Calculated properties

Within HSE06 ΔSCF on r2SCAN+rVV10 geometries, a surface Al atom (bonded to 5 O; 1.5 Å below the adsorbate-free surface's top heavy atom) beside intact adsorbed hexafluoroacetylacetone (enol) on pristine α-Al2O3(0001) (adsorbate coverage of 0.73 per nm²) (remark: its lab check passed, but had no case like this; at best metastable, as a reacted form is lower; a bond of the surface opens) is found to have an Al 2p3/2 binding energy shift relative to the substrate peak of 0.31 eV.